DFT results

revTPSS run on NiMgZn2 (P4/mmm, No. 123) (remark: doubtful) finished: mean Fermi velocity = 6.947 10⁵ m/s